According to r2SCAN+U, Al4Cr2O9 in P-3c1 has a me* (DOS) of 16 m_e, an effective conduction band density of states (300 K) of 1.6e+21 per cm³, a separation between the lowest conduction band and the next one of the same spin of 0.00 eV, a mh* of 7.6 m_e, a density of states effective mass of holes of 8.1 m_e and an effective density of states at the valence band edge at room temperature of 5.8e+20 per cm³.